First-principles data

CdZnIn₄O₈ [F4̄3m, #216] by PBEsol => incompressibility 145 GPa